DFT results

Within HSE06, antifluorite Li2S is found to have a computed least direct gap of 5.34 eV.

Within HSE06, tetragonal Li2HfGeO5 (P4/nmm) is found to have a computed least direct gap of 6.14 eV.

Within r2SCAN+rVV10, Tl2Pb2Se3 (R-3m) is found to have a computed least direct gap of 0.41 eV.

Within r2SCAN, Al2TeO6 (P42/mnm) is found to have a computed least direct gap of 3.06 eV.